ωB97X-D3(BJ) predicts that gaseous SiFCl2Br (name: bromodichlorofluorosilane) has a Cl–Si–F angle of 108 °.